| crystal | system | theory | remark | kinetic energy of the departing fragment along the surface normal at t = 136.87 fs [eV] | kinetic energy of the departing fragment along the surface normal at t = 174.1 fs [eV] | kinetic energy of the departing fragment along the surface normal at t = 217.67 fs [eV] |
|---|---|---|---|---|---|---|
| reconstructed bare monoclinic HfO₂(001) | recoil ejection of Hf from the surface, kick along the outward normal to the Hf atom, which has 5 Hf-O bonds to the surface and lies 0.92 Å below the highest atom, 1.06 nm² cell at 0 K, one trajectory after a recoil of 15.09 eV, the departing fragment being the kicked atoms with any ligands that hung on them, less any that have broken away | r2SCAN molecular dynamics | may be off, as the trajectory didn't conserve energy well | 2.22 | 1.39 | 1.11 |